First-principles data

tetragonal ordered AlP0.8As0.2 (space group I-4)
functional: PBEsol
wavenumber of the lowest-lying optical phonon at the Brillouin zone centre (negative if imaginary): 133.7 1/cm
Tr(κL)/3 at room temperature: 38.18 W m⁻¹ K⁻¹
lattice thermal conductivity κ⊥ (normal to c) at room temperature: 38.20 W m⁻¹ K⁻¹
lattice thermal conductivity in the c direction at room temperature: 38.12 W m⁻¹ K⁻¹
mean κ_lat of the monoisotopic crystal at room temperature: 38.18 W m⁻¹ K⁻¹
mean clamped-ion dielectric constant: 8.565

monoclinic Ag5Ba2LaSSe5 (space group Cm), -0.5% isotropic strain within the (010) plane
functional: PBEsol
strain energy per atom: 0.346 meV/atom
mean in-plane normal stress in the tension-positive convention: -0.449 GPa